Calculated properties

| Crystal | Space group | System | Method | Remark | Result |
|---|---|---|---|---|---|
| beta-Si3N4 | P63/m | C on N's site next to interstitial O | HSE | shallow levels aren't counted | most positive stable net charge 2 e |
| N2 O1 Si2 | Cmc2₁ | N_O–V_O center | PBE0 | at or just beyond a band edge in HSE06 | transition level ε(−3/−2) measured from the VBM 7.04 eV; transition level ε(−3/−2) measured down from the CBM 0.32 eV |